When a (100) slab of AgTeS (P2₁3) (slab: large) is calculated with r2SCAN, the adsorption energy E_ads of O at the r2SCAN level is 1.60 eV, the OH adsorption energy (r2SCAN) is 0.71 eV and the r²SCAN adsorption energy difference ΔE_O − ΔE_OH is 0.89 eV.

When the (001) surface of Ti2Ir2PtZn (C2/m) is calculated with r2SCAN, the γ_surf is 2.26 J m⁻².

When a (100) slab of inverse perovskite SnLa₃N is calculated with r2SCAN, the γ_surf is 0.81 J m⁻².

When a (112) slab of Ta₁₆Ca₇TeO₄₈ (I4/mmm) is calculated with r2SCAN (remark: perhaps lowered by a distortion), the γ_surf is 1.12 J m⁻².

When a (11̄1) slab of CrLiF₆ (R3̄) is calculated with r2SCAN+U+rVV10, the γ_surf is 0.22 J m⁻².

When rhombohedral alite (Ca₃SiO₅) is calculated with r2SCAN, the theoretical density is 3.09 g/cc and the energy of cohesion is 6.04 eV/atom. As measured, it has a density of 3.22 g/cm³ (rhombohedral).

We ran HSE06 on Ga₁₈InLa₅Ca₆O₆S₃₆ (P1) and found that its formation energy per atom is -1.53 eV/atom.

When N on Se's site in BeInAl2AsSe3S (P1) is calculated with r2SCAN, against HSE06's band edges, the acceptor level above the VBM is 0.72 eV and the trap depth of the deepest defect level, relative to the nearest band edge is 0.72 eV.

We ran r2SCAN+rVV10 on GaYCaGeO₆ (P2₁) and found that its calculated smallest valence-to-conduction band separation at the same k-point is 4.27 eV.

When MgK₂I₂Br₂ (I4/mmm) is calculated with r2SCAN, the total magnetic moment per atom is 0.00 Bohr magnetons per atom.

We ran HSE06 on Al₅Tm₃O₁₂ garnet (remark: 4f levels left out) and found that its calculated electronic band gap is 6.58 eV.

We ran r2SCAN on a (210) slab of Zn₄TeO₇ (F4̄3m) (remark: may be polar) and found that its γ_surf is 1.00 J m⁻².

When V₂₄Sc₆C₂₅ (P1) is calculated with r2SCAN, the compression modulus is 218 GPa.

When ZrCa₂O₄ (Pbam) is calculated with HSE06, the calculated electronic band gap is 5.47 eV.

When Ni3Ge3V2O12 (C2/m) is calculated with r2SCAN+U, the total magnetic moment per atom is 0.00 Bohr magnetons per atom.

We ran r2SCAN+rVV10 on a (101̄5) slab of BiSr₄LiTe₃ (P3̄m1) and found that its ionisation energy is 3.46 eV.

We ran r2SCAN on a (100) slab of MoLaCa₂O₅N (P2₁) and found that its γ_surf is 0.82 J m⁻².

We ran r2SCAN on FeB₂ (P6₃/mmc) and found that its compression modulus is 263 GPa.

When ZnPt₂Nb (I4/mmm) is calculated with r2SCAN, the mean atomic volume is 15.4 Å^3/atom.

We ran r2SCAN on Pt2PbTe (P-6m2) and found that its DOS at the Fermi level is 0.48 per eV per atom.

When ZnLi₂GeSe₄ (I4̄) is calculated with r2SCAN+rVV10, the total magnetic moment per atom is 0.00 Bohr magnetons per atom.

We ran r2SCAN+rVV10 on RhTe2 (C2/m) and found that its formation energy per atom is -0.48 eV/atom.

We ran r2SCAN on a (113) slab of Ni₂Nb₃Si (Cmcm) (without spin polarization) and found that its work function Φ is 4.56 eV.

When the (311) surface of Hf3Re3N (Fd-3m) is calculated with r2SCAN, the γ_surf is 2.96 J m⁻².